Computed values

Calculations on monoclinic Hg3TeS2 (space group C2) with r²SCAN yield a ΔE_f of -0.20 eV/atom.

Calculations on GeAsSe (space group P2221) with r²SCAN+rVV10 yield a ΔE_f of -0.20 eV/atom.

With r²SCAN, we obtain for cubic Ti7TaC8 (space group Fm-3m) a ΔE_f of -0.98 eV/atom.

Calculations on monoclinic Sc3Zr4N8 (space group C2/m) with r²SCAN yield a ΔE_f of -1.91 eV/atom.

With r²SCAN+D4, we obtain for monoclinic Nb3Te4S2 (space group C2/m) a ΔE_f of -0.77 eV/atom.

Calculations on monoclinic Zn15PtO16 (space group Cm) with GGA-PBEsol yield a ΔE_f of -1.31 eV/atom.

With r²SCAN+rVV10, we obtain for monoclinic manganese thiophosphate (MnPS3) (space group C2/m) a ΔE_f of -0.67 eV/atom.

With HSE, we obtain for monoclinic Zn2TeO5 (space group C2/c) a ΔE_f of -1.25 eV/atom.

Calculations on orthorhombic InSbS3 (space group Cmc21) with rev-vdW-DF2 yield a ΔE_f of -0.42 eV/atom.

With r²SCAN+rVV10, we obtain for tetragonal Hg2Cd2ZnTe5 (space group I-4m2) a ΔE_f of -0.37 eV/atom.

Calculations on Ta2CCl2 (space group P-3m1) with r²SCAN yield a ΔE_f of -1.09 eV/atom.

With r²SCAN, we obtain for tetragonal TaPd5Be4 (space group P4/mmm) a ΔE_f of -0.53 eV/atom.

With r²SCAN, we obtain for tetragonal Fe4Ni (space group I4/m) a ΔE_f of -0.05 eV/atom.

With r²SCAN, we obtain for Ba24FeZr5O36 (space group P1) a ΔE_f of -3.00 eV/atom.

Calculations on Bi7Cu16VO32 (space group C2) with r²SCAN+U yield a ΔE_f of -0.99 eV/atom.

Calculations on orthorhombic Sr2Pd (space group Pnma) with r²SCAN yield a ΔE_f of -0.41 eV/atom.